We ran rev-vdW-DF2 on the band of the bend of OH bonded to two Hf (mixed with the symmetric Hf-O stretch of OH bonded to two Hf; the 6th highest in wavenumber of 6 such; 2 modes per cell) on a-HfO₂ (6.7 OH/nm²) (1.2 nm² cell) (remark: not checked against measurements; one small patch, and a learned potential made the glass; less sure, as it couples to atoms that were held) and found that its integrated IR absorption intensity per cell, polarised along the surface normal is 19 km/mol.
We ran r2SCAN+rVV10 on an O atom (bonded to H and C, and to La of the surface; donating an H bond to O) of intact adsorbed hexafluoroacetylacetone (enol) on bare h-La₂O₃(0001) (coverage 0.83 per nm²) and found that its O–H bond length is 1.00 Å, its O–C bond length is 1.42 Å, its length of the O-La bond to the substrate is 2.64 Å, its d(H···O) of the donated H-bond is 1.66 Å and its Δz above the uppermost heavy atom of the adsorbate-free surface is 1.8 Å.
When the nearest metal to an H on metal at an O vacancy holding two H (charge 0) in amorphous oxide of In and Ga in the atomic ratio 2:1 is calculated with HSE06 on r2SCAN geometries (remark: such values missed their lab check, which had only other elements; a learned potential made the glass; some sites aren't minima in HSE06; some sites include a lasting rearrangement of the glass), the absolute value of C_Q(¹¹⁵In), averaged over 7 In-occupied sites is 199 MHz, the lowest absolute value of C_Q(¹¹⁵In) across 7 sites occupied by indium is 120 MHz, the ¹¹⁵In nuclear quadrupole coupling constant C_Q (absolute value, maximum over 7 indium sites) is 439 MHz, the 1σ width of the distribution of indium-115 quadrupolar coupling (C_Q) magnitudes over 7 In sites is 111 MHz, the average of abs(C_Q) for indium-115 over the 3 sites where it is bound to 4 O and 1 H is 253 MHz and the average of abs(C_Q) for indium-115 over the 4 sites where it is bound to 5 O and 1 H is 159 MHz.
When SiH₃N(CH₃)₂* → N(CH₃)₂* + SiH₃* on Co/Si-terminated CoSi(100) with 13.7 Si/nm² preadsorbed (1.17 nm² cell) is calculated with r2SCAN+rVV10//rev-vdW-DF2 (remark: the same calculation in rev-vdW-DF2 missed its lab check on clean surfaces' barriers; the slab's lower magnetic state isn't used), the barrier height from the adsorbed reactant to the transition state is 0.45 eV and the ETS relative to the gas-phase reactant is -0.62 eV.
When an O atom (bonded to 1 Ga and 2 Zn; to 1 Ga and 3 Zn without the defect; 3.02 Å from the defect) at an O vacancy holding one H (charge +1; as H on metal; the missing O was bonded to 4 Zn; nearest metals Zn at 2.0 Å, Zn at 2.0 Å, Zn at 2.9 Å, Zn at 2.9 Å and Zn at 3.3 Å) in non-crystalline In–Ga–Zn oxide with [In]:[Ga]:[Zn] = 1:3:6 is calculated with DFT (r2SCAN) (remark: such values missed their lab check; a learned potential made the glass), the electric quadrupole coupling constant C_Q of the O-17 nucleus is 3.42 MHz and the asymmetry parameter η of the electric field gradient tensor is 0.28.
We ran hybrid DFT (HSE06) on a Ga atom (bonded to 4 O at 1.80 to 2.03 Å; 2.8 Å from the defect's centre; 3.5 Å into the amorphous InGaZnO4 from the interface) at an O vacancy with 2 N in place of 2 O beside it (charge +5; spin moment 1 μB; 1.4 Å into the amorphous InGaZnO4 from the interface) in a stack of bilayer of a-SiO₂ on top of a-InGaZnO₄ (remark: one small model of the interface; includes a wider rearrangement of the stack; an unsure alignment; atoms move off their sites; the defect has rebonded away from its first site) and found that its q_IAO(Ga) in the ground state is 1.11 e.
We ran PBE0-D3(BJ)/SMD//B3LYP-D4 on the aqueous oxidation of the Ge-Si bond of GeH3-SiH3 (a cluster model of SiGe) by peracetic acid with HF (3 further explicit waters, etchant at 1 mol/L, its parts already together, one-step oxidation) (remark: this method missed its lab check; ωB97M-V's barriers for Ge and SiGe are far above those from measured etch rates) and found that its maximum Gibbs energy rise from the reactants or any minimum to a later transition state at 25 °C is 104.1 kJ/mol and its log10 of the pseudo-first-order Eyring rate constant per bond in s⁻¹ at 25 °C and 1 mol/L preassociated etchant is -5.4.
When the etch step (*Ge)3GeH + F2(g) → (*Ge)2GeHF + *GeF (F2 breaking the Ge-Ge back bond) on (111) surface of germanium with every outermost atom terminated by a single hydrogen atom (1.25 nm² cell) is calculated with rev-vdW-DF2//r2SCAN+rVV10 (remark: not checked against measurements), the energy change on forming the product from the separated reactants is -5.09 eV.
When the reaction O-Si(NMe2)3* + H2O → O-Si(NMe2)2(OH)* + HNMe2 (co-reactant's ligand exchange; following O-H* + Si(NMe2)4 → O-Si(NMe2)3* + HNMe2; the grafted Si is bonded to one O of the surface) on α-cristobalite SiO₂(101) surface with 4.9 single silanol groups/nm² (1.63 nm² cell) is calculated with transition-state theory on HSE06-D3(BJ)//r2SCAN+rVV10 with a CCSD(T) cluster correction (remark: r2SCAN+rVV10 missed its lab check on barriers), the log10 of the rate constant (s⁻¹) for reaction from the adsorbed state at 300 °C is 0.2 and the log10 of the rate constant (s⁻¹) for reaction from the adsorbed state at 400 °C is 1.8.
When a 4-atom Mg cluster on Ru(0001), with a quarter layer of O in hcp hollows (2×2) (unreacted with the surface) is calculated with DFT (PBEsol) (remark: the same calculation in r2SCAN+rVV10 missed its lab check; a larger cell may hold a lower, longer shape; rests on an intact structure that is metastable against reacting with the surface), the relative energy of the upright or heaped isomer with respect to the flat-lying isomer is 1.86 eV.
When randomly placed S atoms on Ir sites in Ir (space group Fm-3m) (12.0 per 100 lattice sites) is calculated with r2SCAN on PBEsol geometries (remark: many defects may have changed form on relaxing; not fully relaxed), the N(EF) is 0.83 states/(eV atom).
When the reaction OH* + H2O2 → OOH* + H2O (surface group's replacement) on OH-covered wurtzite ZnO(0001) with 5.6 bridging OH groups per nm² (1.08 nm² cell) is calculated with r2SCAN+rVV10 (remark: not checked against measurements; the polar slab has an unscreened field; the product isn't quite the equation's), the net reaction energy including product desorption, from separated reactants to separated products is -0.68 eV, the reaction energy ΔE, separated reactants → adsorbed products (before desorption) is -1.67 eV and the energy cost of desorbing the gaseous product from the surface is 0.99 eV.
When Mn on Ga's site next to P on N's site in wurtzite GaN (space group P63mc) (charge +2, spin 1, about C3v symmetry, nucleus: P with 1 Mn at 2.16 Å and 3 Ga at 2.27 Å, part of the defect, 2.16 Å from the atom with the most spin) is calculated with DD-PBE0 on HSE06 geometries (remark: the isotropic part lacks core polarization), the A_iso(³¹P) is -38.1 MHz and the dipolar ³¹P hyperfine coupling T (A∥ = A_iso + 2T) is -19.9 MHz.
When a substitutional rhenium impurity at the silicon site in titanium disilicide (space group #70) is calculated with DFT (r2SCAN) (remark: not checked against measurements), the dissolution energy of Re with elemental bulk Re and Si as reference states is 1.61 eV.
We ran a mean-field microkinetic model on optB88-vdW//rev-vdW-DF2 (worse than guessing on published processes) on thermal ALD of CuAl on Al/Cu-terminated η2-CuAl(001) (axes b < c < a) from Cu(dmap)2, then AlI3, then H2 (doses: 10 Pa for 2 s then 100 Pa for 10 s then 100 Pa for 10 s, with 5 s purges, dmap: 1-dimethylamino-2-propoxide) (remark: this model missed its lab check; growth from the precursor alone may be false; the precursor already loosens a ligand as it lands; the model has no sink for the precursor's carbon, so any that stays limits growth; saturation is unsure, as dense layers rebuild the surface; no growth of CuAl, with solid Al2O3 favoured; that may be false, as this functional puts deposition too far uphill) and found that its net growth per cycle (GPC) of Al at 100 °C is 0.00 atoms/nm² and its net growth per cycle (GPC) of Cu at 100 °C is 0.031 atoms/nm².
We ran r2SCAN+rVV10 on the reaction Zr-O + NH3 → Zr-NH2 + H-O of one molecule with one Zr-O bond in ZrSiO₄ in the amorphous state (at one 1.99 Å bond picked as typical, with the attacked Zr bonded to 6 O, and the leaving O to 3 Zr at angles of 107° and 119° to the bond, before the molecule comes) (remark: a learned potential made the glass) and found that its Bader charge on the attacked Zr atom is 2.68 e and its net Bader charge on the departing O is -1.30 e.
We ran harmonic transition-state theory on optB88-vdW//rev-vdW-DF2 on the reaction Ta(Cp)* → Ta* + (Cp)* on Si-terminated TaSi2(10-12) precovered with 15.7 Si per nm² (1.53 nm² cell) (remark: the same calculation in rev-vdW-DF2 missed its lab check on clean surfaces' barriers; the surface itself rearranges; the layer rearranges into a lower form than its reference; an adsorbed state may be short-lived; the layer has a lower arrangement that the search missed; the layer is metastable; DFT didn't follow the whole path) and found that its log10(k_rev/s⁻¹) at 300 °C, per site at unit coverages is -6.1.
We ran r2SCAN+rVV10 on Mg/Ge co-doped rocksalt AlN with 4.17% Mg and 4.17% Ge on the cation sites (stress-free, one quasi-random Al44Mg2Ge2N48 cell) and found that its Q_Bader(Al), mean is 2.54 e, its Q_Bader(Ge), mean is 2.20 e, its Q_Bader(Mg), mean is 1.71 e and its Q_Bader(N), mean is -2.50 e.
When an O atom (of a hydroxyl; neighbours Ga at 1.85 Å (which has 4 O), Zn at 2.12 Å (4 O); H at 0.982 Å; 0.98 Å from the defect) at interstitial H (charge +1; as a hydroxyl; nearest metals Ga at 2.3 Å, Zn at 2.4 Å, Zn at 2.8 Å, Ga at 3.0 Å and Ga at 3.3 Å) in amorphous oxide of Ga and Zn in the atomic ratio 5:1 is calculated with LAK on r2SCAN geometries (remark: such values missed their lab check; a learned potential made the glass; the sign means little, as η is near 1), the electric quadrupole coupling constant C_Q of the O-17 nucleus is 6.38 MHz and the asymmetry parameter η of the electric field gradient tensor is 0.99.
When the reaction Si-H + HCl → Si-Cl + H2 of one molecule with one Si-H bond in Si₄₆N₃₂C₂₆H₂₈ model of a-SiCN:H at 21 at% H (at one 1.49 Å bond picked for a low transition state, with the attacked Si bonded to 1 H and 3 C, and the leaving H to 1 Si, in the product) is calculated with r2SCAN+rVV10 (remark: the glass is a bond-switching model), the Bader charge on the attacked Si atom is 2.76 e and the AIM charge on the chlorine atom from the reactant molecule is -0.78 e.
We ran r2SCAN on r2SCAN+rVV10 geometries on 2H-stacked MoS₂ (P63/mmc) in which nitrogen substitutes for 1.56% of the sulfur atoms (impurity density 5.8×10²⁰ cm⁻³) (bulk layered crystal, periodic array of neutral dopants, at the undoped r2SCAN+rVV10 lattice, no spin-orbit coupling) (remark: not checked against measurements) and found that its energy of the conduction valley at K relative to the band edge in the undoped host is 0.065 eV and its doping-induced change in the K conduction-valley energy relative to the CBM is -0.068 eV.
When an O atom (bonded to 4 In; 2.58 Å from the defect) at interstitial H (charge +1; as a hydroxyl; nearest metals In at 2.7 Å, In at 2.7 Å, In at 2.7 Å, In at 3.2 Å and In at 3.2 Å) in non-crystalline In–Ga–Zn oxide with [In]:[Ga]:[Zn] = 10:1:1 is calculated with DFT (r2SCAN) (remark: such values missed their lab check; a learned potential made the glass; the structure isn't a minimum in HSE06), the electric quadrupole coupling constant C_Q of the O-17 nucleus is 2.29 MHz and the asymmetry parameter η of the electric field gradient tensor is 0.26.
We ran PBEsol on HSE06 geometries on Mo on Ti's site in rutile TiO2 (space group P42/mnm) (charge +1, spin 1/2, about Cs symmetry, nucleus: Ti with 6 O at 1.94 to 2.01 Å, 3.6 Å from the atom with the most spin, mean of 2 alike) (remark: its structure isn't quite that of the measured centre) and found that its spin-up minus spin-down electron count in the atom's Voronoi cell is 0.021 electrons.
We ran rev-vdW-DF2//r2SCAN+rVV10 on the etch step (*Si)SiBr3 + HBr(g) → *SiH + SiBr4(g) (HBr breaking the last Si-Si back bond; once the site has reacted with 2 HBr) on Si(111), with one H on each top Si atom (1.15 nm² cell) (remark: not checked against measurements) and found that its ΔE_ads prior to reaction (< 0 when bound) is -0.23 eV.
When an O atom (bonded to 1 In and 2 Ga at 1.83 to 2.24 Å) in non-crystalline In–Ga–Zn oxide with [In]:[Ga]:[Zn] = 1:4:1 (defect-free, quenched sample 5) is calculated with r2SCAN with semicore states (remark: such values missed their lab check; a learned potential made the glass), the electric quadrupole coupling constant C_Q of the O-17 nucleus is 5.74 MHz.
When the Mg-Mg pair (Mg on Cu's site) in copper (space group #225) (108-site supercell) is calculated with DFT (r2SCAN), the Mg–Mg separation in the most stable configuration found is 3.54 Å.
We ran rev-vdW-DF2//r2SCAN+rVV10 on the reaction SiH4(g) + H* → SiH3* + H2(g) (exchange with a surface group; the molecule's H atom bonds to the surface group's H atom, and the rest of the molecule stays on the surface) at a surface P atom on In₀.₅Ga₀.₅P(001) 2×2 surface under H coverage (one H on each dimer, 1.28 nm² cell) (remark: not checked against measurements; one random arrangement of the alloy) and found that its transition-state energy relative to the adsorbed state is 1.32 eV, its ΔE‡ measured from the infinitely separated reactants is 1.06 eV and its overall kinetic barrier for reaction and desorption (largest cumulative climb between any state and a later one) is 1.32 eV.
We ran r2SCAN with semicore states on an O atom (bonded to 4 In at 2.16 to 2.23 Å) (the lower in coupling of 2 such) in In₂O₃ in the amorphous state (defect-free, quenched sample 7) (remark: such values missed their lab check; a learned potential made the glass) and found that its electric quadrupole coupling constant C_Q of the O-17 nucleus is 1.69 MHz.
We ran DD-RSH-CAM on a substitutional phosphorus impurity at the germanium site in α-quartz germanium dioxide (remark: a lower state may be missing; the host's gap may be too wide; this method missed its lab check) and found that its transition level (+1/-1) below Ec is 0.65 eV.
When a recoiling Mo atom in molybdenum disulfide (2H polytype, bonded to 6 S, 150-atom cell at 0 K, at r2SCAN+rVV10's lattice, kicked about 3° off the line of one of its bonds, away from that neighbour, 42° from pointing at a bonded neighbour, 47° from the c axis, on a line that passes 1.3 Å from the S atom 3.8 Å ahead) is calculated with r2SCAN molecular dynamics (remark: not checked against measurements), the stored defect energy after relaxation (27.1 eV PKA) is 8.77 eV and the stored defect energy after relaxation (29.7 eV PKA) is 7.31 eV.
When α-In₂Se₃-type monolayer Al₂Se₂Te (Se-Al-Se-Al-Te, bottom to top) (the polar form is the one with its fourfold metal below, in the reversed form with its fourfold metal above, on the polar form's lattice) is calculated with DFT (PBEsol) (remark: not checked against measurements), the calculated band gap Eg is 1.87 eV.
We ran RPBE//rev-vdW-DF2 on the reaction Cu(CF3C(O)CC(CF3)O)(hfac)* → Cu(hfac)* + CF3C(O)CC(CF3)O* on Al/Cu-terminated θ-CuAl2(101) (hfac: hexafluoroacetylacetonate) (remark: the surface itself rearranges) and found that its barrier height from the adsorbed reactant to the transition state is 0.37 eV.